With r²SCAN with HSE06 band edges, we obtain for Cr on Sb's site in K2AgSb3O9 [Pn-3] (in the growth that favours it most) a formation energy for EF in the middle of the band gap of 2.44 eV.

With r²SCAN with HSE06 band edges, we obtain for C on N's site in LiBeN [P21/c] (in the growth that favours it most) a formation energy for EF in the middle of the band gap of 1.88 eV.